First-principles data

InB3Sb2As2 (R3m, #160) was studied in PBEsol (remark: without LO-TO splitting), where its highest-frequency Γ mode without LO–TO splitting equals 621 cm^-1.
Al2AgLiS4 (I-4, #82) was studied in PET-MAD-S 1.6 (machine-learned potential) (remark: without LO-TO splitting), where its highest-frequency Γ mode without LO–TO splitting equals 433 cm^-1.
Cs2CuAuI6 (I4/mmm) was studied in MACE-MPA-0 (machine-learned potential) (remark: without LO-TO splitting), where its highest-frequency Γ mode without LO–TO splitting equals 250 cm^-1.
ordered Cd0.75Zn0.25Te0.75S0.25 (Pmm2, #25) was studied in PBEsol+D3 (remark: without LO-TO splitting), where its highest-frequency Γ mode without LO–TO splitting equals 289 cm^-1.